cubic perovskite potassium trifluorozincate
functional: PBE0
formation energy: -2.72 eV per atom